An O atom (bonded to 2 In and 1 Ga; 3.17 Å from the defect) at interstitial H (charge -1; as H on metal; nearest metals Ga at 1.7 Å, In at 2.3 Å, Ga at 2.5 Å, In at 2.8 Å and In at 3.1 Å) in In-Ga-O in the amorphous phase (In:Ga at. ratio 1:5) was studied in LAK on r²SCAN geometries (remark: such values missed their lab check; a learned potential made the glass; usually not the lowest form at this charge), where its quadrupole coupling C_Q of ¹⁷O equals 5.44 MHz.

Within r²SCAN+rVV10, Ca/Si co-doped rocksalt GaN with 4.17% Ca and 4.17% Si on the cation sites (unstressed, disorder represented by a single Ga₄₄Ca₂Si₂N₄₈ quasirandom cell) is found to have an effective coordination number of Ga of 5.8, a mean bond length of Ga of 2.105 Å, an effective coordination number of Si of 6.0, a mean bond length of Si of 1.958 Å, an effective coordination number of Ca of 6.0 and a mean bond length of Ca of 2.287 Å.

Within r²SCAN+rVV10//rev-vdW-DF2, WBr₂(ads) on W(110) (remark: the same calculation in rev-vdW-DF2 missed its lab check) is found to have a formation energy (against W(s), HBr(g) and H2(g)) of -3.18 eV.

O on C's site next to a vacancy of Si in 3C-SiC (space group F-43m) (3C polytype, charge +1, spin 3/2, about C3v symmetry, nucleus: Si with 4 C at 1.84 to 1.89 Å, 1.84 Å from the atom with the most spin, mean of 6 alike) was studied in HSE06 (remark: a state with opposed spins is lower; not HSE06's ground state), where its net spin on the atom (in its Voronoi cell) equals 0.011 electrons, its net s spin on the atom (in its PAW sphere) equals -0.004 electrons, its net p spin on the atom (in its PAW sphere) equals -0.009 electrons and its net d spin on the atom (in its PAW sphere) equals 0.012 electrons.